RPBE//r²SCAN+rVV10 predicts that the etch step (*O)3SiH + HF(g) + NH3(g) → (*O)2SiHF + *OH + NH3(g) (HF breaking the Si-O back bond, with NH3 as the proton's relay) on α-cristobalite SiO2(101) with 4.9 Si-H per nm² (A_cell = 1.63 nm²) (remark: r2SCAN+rVV10 missed its lab check on barriers; a higher saddle may lie on the way; the saddle covers only a later part of the step; the saddle covers only part of the step) has an E_a,rev (from adsorbed products) of 0.16 eV.
r²SCAN predicts that an In dangling bond (backed by two P and one O) near the interface of HfO2 on In-terminated InP(001) (0.9 Å into the InP from interface 2, the lower cation-terminated (001) face of InP against HfO2, total charge +1, reaction: In-H + H in a bond of the channel → bare In + H2) (remark: one path at one site in one model; the bonds that change differ from those named; the products have a lower arrangement; not checked against measurements) has an E_a,rev of 1.16 eV.
r²SCAN+rVV10 gives the reaction Ge2H6(g) → GeH3* + GeH3* (dissociative adsorption) at the two atoms of the upper terrace's last dimer (bare Si and bare Si) on otherwise H-covered Si(001)-2×1 with rebonded SB steps (4.73 nm² cell) (remark: this method missed its lab check on barriers; other bonds change too; the product isn't quite the equation's) an E_a,rev of 1.35 eV.
RPBE predicts that a Si dangling bond with mixed back-bonding (two C, one N) near nitrided-SiO2-covered 4H-SiC(11-20) (0.6 Å into the 4H-SiC from interface 1, total charge 0, reaction: Si-H + HF → Si-F + H2) (remark: one path at one site in one model; the products have a lower arrangement; not checked against measurements) has an E_a,rev of 1.64 eV and an energy of reaction (final minus initial state) of -0.53 eV.
r²SCAN+rVV10 gives the etch step F(g) → F (on the site's own Ge), with none of the surface's bonds parted (the first reaction of F• near the Ge-Ge back bond of (*Ge)2GeF2; once the site has reacted with 1 F2) on Si0.5Ge0.5(100)-(2×1) with one F per dimer atom (1.22 nm² slab cell) (remark: this method missed its lab check on barriers; a barrierless path may exist; another bond may react more easily; its electronic state is in doubt; one random arrangement of the alloy; semilocal DFT tends to lower or remove radicals' barriers; the etchant has already bound at the start; the saddle covers only part of the step; the saddle may be that of another motion) a reverse reaction barrier of 0.29 eV.
HISS predicts that missing N atom near the interface of an Al2O3 film on Al0.25Ga0.75N(0001) (6.1 Å into the Al0.25Ga0.75N from interface 2, the N face, (000-1), of Al0.25Ga0.75N against Al2O3, total charge +2, reaction: H in the N vacancy → the vacancy + H on a nearby anion) (remark: one path at one site in one model; the products have a lower arrangement; not checked against measurements) has an E_a,rev of 0.94 eV and an energy of reaction (final minus initial state) of 1.61 eV.
HISS predicts that a N3≡Ga• dangling bond near the SiO2/GaN polar-face interfaces (0.7 Å into the GaN from interface 1, the Ga face, (0001), of GaN against SiO2, total charge 0, reaction: Ga-H + H2O → Ga-OH + H2) (remark: one path at one site in one model; an end point may not be fully relaxed; more than one step, with one saddle converged; the path dips below its end; not checked against measurements) has an E_a,rev of 0.53 eV.
rev-vdW-DF2//r²SCAN+rVV10 predicts that the etch step *Ti + *NH2 + HF(g) → *Ti-F + NH3(g) (HF turning NH2 into NH3; once the site has reacted with 2 HF) on unpassivated TiN(100) surface (1.16 nm² slab cell) (remark: not checked against measurements; a barrierless path may exist; a higher saddle may lie on the way; its electronic state is in doubt; the saddle covers only a later part of the step; the saddle covers only part of the step) has a reverse activation barrier relative to the adsorbed products of 0.39 eV.
r²SCAN+rVV10 gives the reaction N-AlMe2* + NH3 + NH3 → N-AlMe(NH2)* + CH4 + NH3 (co-reactant's ligand exchange; following N-H* + AlMe3 → N-AlMe2* + CH4; the grafted Al is bonded to one N and two NH2 of the surface) on β-Si3N4(0001) substrate with reactive-site densities of 6.0 NH2/nm² and 6.0 NH/nm² (in-plane supercell area 1.50 nm²) (remark: this method missed its lab check on barriers; other bonds change too) an E_a,rev (from adsorbed products) of 1.80 eV.
r²SCAN+rVV10 predicts that an In dangling-bond defect (two In–As back bonds, one In–O) in the interfacial region of HfO2 on In-terminated InAs(001) (0.3 Å into the InAs from interface 1, the upper cation-terminated (001) face of InAs against HfO2, total charge 0, reaction: In• + H2 → In-H + H) (remark: one path at one site in one model; the released atom ends up bonded, not free; an end point may not be fully relaxed; the path dips below its end; not checked against measurements) has an E_a,rev of 0.15 eV and an energy of reaction (final minus initial state) of 1.13 eV.
HSE06 gives regular O atom near the a-HfO2/a-In2O3 interface (1.6 Å into the amorphous In2O3 from interface 2, total charge +1, reaction: O-H → H on another O, sought towards the channel's middle) (remark: one path at one site in one model; not checked against measurements) an E_a,rev of 0.57 eV.
r²SCAN+rVV10 predicts that a Si dangling bond (backed by three Si, a centre of the Pb family) near the interface of Si2N2O on Si(001) (0.8 Å into the Si from interface 1, total charge 0, reaction: Si• + H2 → Si-H + H) (remark: one path at one site in one model; the released atom ends up bonded, not free; an end point may not be fully relaxed; more than one step, with one saddle converged; the products have a lower arrangement; the same calculation in HSE06 missed its lab check) has an E_a,rev of 0.68 eV.
RPBE gives a Si dangling bond (backed by three Si, a model of the Pb1 centre) near the interface of SiO2 on Si(001) (model 2) (1.1 Å into the Si from interface 2, total charge 0, reaction: Si-H → H in one of that atom's back bonds) (remark: one path at one site in one model; the bonds that change differ from those named; an end point may not be fully relaxed; more than one step, with one saddle converged; the path dips below its end; the same calculation in HSE06 missed its lab check) an E_a,rev of 0.39 eV.
r²SCAN predicts that V_O near the a-SiO2/a-InGaZnO4 interface, model 2 (1.2 Å into the amorphous InGaZnO4 from interface 1, total charge 0, reaction: the O vacancy + H2 → 2 H on its cations) (remark: one path at one site in one model; the products have a lower arrangement; not checked against measurements) has an E_a,rev of 0.80 eV and an energy of reaction (final minus initial state) of 0.29 eV.
HISS gives a single O vacancy near where noncrystalline Al2O3 meets the (11-20) face of ZnO (5.5 Å into the ZnO from interface 1, total charge +1, reaction: H in the O vacancy → the vacancy + H on a nearby anion) (remark: one path at one site in one model; the products have a lower arrangement; not checked against measurements) an E_a,rev of 1.16 eV and an energy of reaction (final minus initial state) of 1.13 eV.
r²SCAN+rVV10 predicts that the etch step *NbOCl2 + *Cl → NbOCl3(g) (the Nb is an adatom, and takes Cl from the terrace) on Cl-covered Nb(110) (4.9 Cl atoms per nm² on the terrace) (1.23 nm² slab cell) (remark: not checked against measurements) has a reverse activation barrier relative to the adsorbed products of 0.25 eV and a largest cumulative energy rise from any state to a later one on the reaction and desorption pathway of 5.19 eV.
r²SCAN+rVV10 gives the etch step *MoOF2 + *F → MoOF3(g) (the Mo is an adatom, and takes F from the terrace) on F-covered Mo(110) (0.9 F atoms per nm² on the terrace) (1.12 nm² slab cell) (remark: not checked against measurements; a structure isn't fully relaxed) a reverse activation barrier relative to the adsorbed products of 0.13 eV.
LC-ωPBE predicts that a Si dangling bond (backed by two Si and one O) near the interface of HfO2 on Si(001) (0.4 Å into the Si from interface 1, the upper (001) face of Si against HfO2, total charge 0, reaction: Si• + HF → Si-F + H) (remark: one path at one site in one model; the released atom ends up bonded, not free; an end point may not be fully relaxed; more than one step, with one saddle converged; not checked against measurements) has an E_a,rev of 1.23 eV.
RPBE predicts that an O vacancy near the interface of amorphous Al2O3 on amorphous InGa3Zn2O8 (0.3 Å into the amorphous InGa3Zn2O8 from interface 1, total charge 0, reaction: the O vacancy + H2 → 2 H on its cations) (remark: one path at one site in one model; the products have a lower arrangement; not checked against measurements) has an E_a,rev of 0.57 eV and an energy of reaction (final minus initial state) of 0.78 eV.
HSE06 predicts that an N dangling bond (backed by two Si) near the interface of nitrided SiO2 on Si0.75Ge0.25(110) strained to Si (0.3 Å into the amorphous SiO2 from interface 2, total charge +1, reaction: N-H + H in a bond of the channel → bare N + H2) (remark: one path at one site in one model; the atom ends bonded to another, not bare; a route with other bond changes is lower; not checked against measurements) has an E_a,rev of 1.80 eV.
RPBE predicts that a Si dangling bond (backed by two Ge and one O) near the interface of HfO2/SiO2 on Si0.75Ge0.25(001) strained to Si (0.4 Å into the Si0.75Ge0.25 from interface 4, the lower (001) face of Si0.75Ge0.25 against SiO2, total charge 0, reaction: among the atoms of Si-Cl + H2O, a step that breaks Si-Cl and forms Si-O, Hf-Cl and Cl-H) (remark: one path at one site in one model; a more direct path may be much lower; not checked against measurements) has an E_a,rev of 1.17 eV.
r²SCAN predicts that an O vacancy near the interface of amorphous Al2O3 on amorphous InGaZn4O7 (5.2 Å into the amorphous Al2O3 from interface 1, total charge +2, reaction: H in the O vacancy + H on a nearby anion → the vacancy + H2) (remark: one path at one site in one model; an end point may not be fully relaxed; may include a change elsewhere in the stack; more than one step, with one saddle converged; the products have a lower arrangement; not checked against measurements) has an E_a,rev of 0.27 eV.
r²SCAN+rVV10 gives a-HfO2/a-In3GaZn2O8 interface with a nearby oxygen vacancy (0.5 Å into the amorphous In3GaZn2O8 from interface 2, total charge 0, reaction: the O vacancy + H2 → 2 H on its cations) (remark: one path at one site in one model; may include a change elsewhere in the stack; a lower spin state wasn't relaxed; not checked against measurements) an E_a,rev of 1.06 eV.
HSE06 gives an unsaturated Ga bond with As_2O back-bonds near the interface of Al2O3 on cation-terminated In0.5Ga0.5As(001) (0.5 Å into the In0.5Ga0.5As from interface 2, the lower cation-terminated (001) face of In0.5Ga0.5As against Al2O3, total charge 0, reaction: among the atoms of Ga• + HF, a step that breaks In-As, In-F, Al-O and O-H and forms Ga-F, In-H and Al-F) (remark: one path at one site in one model; a more direct path may be much lower; the products have a lower arrangement; not checked against measurements) an E_a,rev of 0.31 eV.
ωB97M-V//r²SCAN+rVV10 predicts that the etch step *HfF2 + HF(g) → *HfF2-F + H (on 1 O) (HF splitting its H-F bond; once the site has reacted with 2 HF) on bare (001) surface of monoclinic HfO2 (1.06 nm² slab cell) (remark: not checked against measurements; a barrierless path may exist; a higher saddle may lie on the way; a lower path may exist; the product is barely a minimum; the saddle covers only a later part of the step; the saddle covers only part of the step; the saddle may be that of another motion; the surface is metastable, as it has a lower form) has a reverse reaction barrier of 0.00 eV.
RPBE//r²SCAN+rVV10 predicts that the etch step *GaCl + HCl(g) → *GaCl-Cl + H (on 1 N) (HCl splitting its H-Cl bond) on GaN(0001), with three Cl for every four top Ga atoms (at a site where one N atom starts bonded to Ga at 1.93, Ga at 1.94, Ga at 1.95, Ga at 1.98 Å, 1.05 nm² cell) (remark: not checked against measurements; a higher saddle may lie on the way; a lower path may exist; the polar slab has an unscreened field; the saddle covers only a later part of the step; the saddle covers only part of the step) has a reverse reaction barrier of 1.01 eV.
r²SCAN+rVV10 gives the reaction MoO2Cl2 → MoOCl2* + O* (dissociative adsorption) on clean Ru(0001) (in-plane supercell area 1.01 nm²) (remark: this method missed its lab check on barriers; a higher saddle may lie on the way; other bonds change too; the saddle covers only a later part of the step; the saddle may be that of another motion) an E_a,rev of 0.63 eV.
r²SCAN predicts that a-HfO2/a-InGa3Zn2O8 interface with a nearby oxygen vacancy (0.7 Å into the amorphous InGa3Zn2O8 from interface 2, total charge +2, reaction: H in the O vacancy + H on a nearby anion → the vacancy + H2) (remark: one path at one site in one model; not checked against measurements) has an E_a,rev of 0.19 eV.
rev-vdW-DF2//r²SCAN+rVV10 gives the ligand transfer O* + CCl4 → O-CCl3* + Cl*, which hands Cl to a top Zn atom (originally bonded to 3 O) on clean wurtzite ZnO(10-10) surface (1.34 nm² slab cell) (remark: not checked against measurements; other bonds change too) a reverse reaction barrier of 3.09 eV.
HSE06 gives a-Hf0.5Zr0.5O2/a-SiO2 interface with a nearby oxygen vacancy (0.3 Å into the amorphous Hf0.5Zr0.5O2 from interface 1, total charge +1, reaction: H in the O vacancy → the vacancy + H on a nearby anion) (remark: one path at one site in one model; an end point may not be fully relaxed; the products have a lower arrangement; not checked against measurements) an E_a,rev of 0.08 eV and an energy of reaction (final minus initial state) of 2.01 eV.
r²SCAN gives a-HfO2/a-InGaZnO4 interface with a nearby oxygen vacancy (5.6 Å into the amorphous HfO2 from interface 2, total charge +2, reaction: H in the O vacancy + H on a nearby anion → the vacancy + H2) (remark: one path at one site in one model; the H2 is bound to the site; an end point may not be fully relaxed; may include a change elsewhere in the stack; the path dips below its end; not checked against measurements) an E_a,rev of 0.74 eV.
rev-vdW-DF2//r²SCAN+rVV10 gives the etch step (*Ge)(*GeH)2GeH + HCl(g) → (*Ge)(*GeH)2GeCl + H2(g) (HCl replacing H) on Ge(110) surface with each topmost Ge atom bonded to one H atom (A_cell = 1.36 nm²) (remark: r2SCAN+rVV10 missed its lab check on barriers; a state may be no true minimum) an E_a,rev (from adsorbed products) of 1.83 eV.